Task: estimate the hybrid DFT (HSE06) result for InGa3Al2P2As4 in P1 (remark: doubtful: it includes the strain energy of another functional's geometry).
Answer: energy relative to the P1 order with 50% unlike pairs 1.644 meV/atom